Computed values

Q: What does r²SCAN-D4//ωB97M-V give for the gas-phase reaction Ir(MeCp)(cod) + NH3 → Ir(NH2)(cod) + MeCpH (cod: 1,5-cyclooctadiene) (remark: not checked against measurements; the saddle lies below the separated products; the barrier from the reactants' complex may be much higher)?
A: The enthalpy of activation at 298 K (one step, relative to separated reactants) is 102.7 kJ mol⁻¹.

Q: What does r²SCAN+rVV10//PBE0-D3(BJ) give for the gas-phase reaction (CH3)3CNH2 → CH3C(CH3)CH3 + NH2 (remark: not checked against measurements)?
A: The heat of reaction, ΔH, at 298 K is 320.0 kJ mol⁻¹.

Task: estimate the r²SCAN result for a boron-on-nitrogen antisite in BN [F-43m, no. 216] (lowest-energy configuration for each charge state) (remark: the spin is unsure; not checked against measurements).
Answer: (0/-) thermodynamic transition level above the valence band edge 2.02 eV, pressure coefficient of the (0/-1) transition level relative to the valence band maximum 2 meV/GPa and d[E<sub>C</sub> − ε(0/-1)]/dP 1 meV/GPa

Task: estimate the r²SCAN result for a Zn atom (neighbours O at 1.86 and 1.98 Å; nearest metal Zn at 2.69 Å; 4.74 Å from the defect) with the most spin in its sphere at an O vacancy holding one H (charge 0; as H on metal; the missing O was bonded to 1 Ga and 2 Zn; nearest metals Ga at 1.8 Å, Zn at 1.9 Å, Zn at 2.1 Å, Zn at 3.0 Å and Ga at 3.4 Å) in amorphous Ga-Zn oxide (Ga:Zn = 1:2) (remark: not checked against measurements; a learned potential made the glass; the isotropic part lacks core polarization; this form is never the stable one in HSE06).
Answer: isotropic HFCC of ⁶⁷Zn 547 MHz, principal value of A(⁶⁷Zn) with the smallest magnitude 534 MHz, intermediate-magnitude principal component of the zinc-67 hyperfine interaction 538 MHz and principal ⁶⁷Zn hyperfine coupling constant of largest magnitude 571 MHz

Q: What does RPBE give for AlRu [Pm-3m, no. 221] (constant hydrostatic P = 8 GPa, tension ∥ [100], other σ<sub>ij</sub> relaxed, σ and ε referenced to the state under P alone)?
A: The true stress at 1% elongation is 2.28 GPa, the true stress at 2.5% elongation is 5.50 GPa, the true stress at 5% elongation is 10.4 GPa, the true stress at 7.5% elongation is 14.7 GPa, the true stress at 10% elongation is 18.5 GPa and the true stress at 12.5% elongation is 21.6 GPa.

Task: estimate the PBEsol on rescaled r²SCAN geometries result for a free-standing 1.82 nm thick (110) film of NiAl [Pm-3m] (9 atomic layers) (remark: this method missed its lab check on elements' work functions).
Answer: Φ 4.84 eV

Task: estimate the CCSD(T)//ωB97X-D3(BJ) result for the oxidative addition reaction Ru(CO)<sub>4</sub> + CH<sub>4</sub> → RuH(CH<sub>3</sub>)(CO)<sub>4</sub> in the gas phase (remark: the same calculation in ωB97M-V missed its lab check on activation energies; its basis overbinds saddles with such heavy atoms, so the barrier is probably too low).
Answer: enthalpy of activation at 298 K (singlet pathway, from separated reactants) 51.6 kJ mol⁻¹

Q: What does HSE06 on r²SCAN+rVV10 geometries give for polar orthorhombic (Pca21) HfO<sub>2</sub> with Y on 6.25% of the cation sites and Ta on 6.25% of the cation sites (cell and ions relaxed to zero stress, single Hf<sub>28</sub>Y<sub>2</sub>Ta<sub>2</sub>O<sub>64</sub> SQS cell) (remark: not checked against measurements)?
A: The theoretical energy gap (counting any defect levels) is 5.39 eV.